Simulation summary

Hf7Sr2O16 (R-3) by PBE0 -> optical permittivity ε_opt 3.99, frequency of the lowest-lying optic mode at the zone centre 97 cm⁻¹, ω_max(Γ) with LO–TO splitting 795 cm⁻¹
LuPrO3 perovskite by r2SCAN -> optical permittivity ε_opt 4.31, frequency of the lowest-lying optic mode at the zone centre 69 cm⁻¹, ω_max(Γ) with LO–TO splitting 629 cm⁻¹
Nb3Mg5La7BaO24 (P1) by HSE06 -> optical permittivity ε_opt 4.27, frequency of the lowest-lying optic mode at the zone centre 56 cm⁻¹, ω_max(Γ) with LO–TO splitting 790 cm⁻¹
Ag2GeS3 (Cmc2_1) by r2SCAN -> optical permittivity ε_opt 7.20, frequency of the lowest-lying optic mode at the zone centre 26 cm⁻¹, ω_max(Γ) with LO–TO splitting 438 cm⁻¹
γ-TaON by r2SCAN -> optical permittivity ε_opt 6.72, frequency of the lowest-lying optic mode at the zone centre 71 cm⁻¹, ω_max(Γ) with LO–TO splitting 1033 cm⁻¹
X2-Sc2SiO5 by r2SCAN -> optical permittivity ε_opt 3.62, frequency of the lowest-lying optic mode at the zone centre 116 cm⁻¹, ω_max(Γ) with LO–TO splitting 1051 cm⁻¹
orthorhombic TaBiO4 by r2SCAN -> optical permittivity ε_opt 5.35, frequency of the lowest-lying optic mode at the zone centre 29 cm⁻¹, ω_max(Γ) with LO–TO splitting 902 cm⁻¹
Y2O4 (C2/m) by r2SCAN -> optical permittivity ε_opt 3.88, frequency of the lowest-lying optic mode at the zone centre 139 cm⁻¹, ω_max(Γ) with LO–TO splitting 885 cm⁻¹
Ag7CuP8O28 (C2) by HSE06, on the structure from r²SCAN -> optical permittivity ε_opt 4.33